compound; symmetry; method; remark; mixing energy relative to MgSn5O6 and MgGe5O6 in the Pmm2 structure [meV atom⁻¹]
MgSnGe4O6; Pmm2, #25; rVV10; doubtful: the cell and its end members may not have kept one structure; 0.907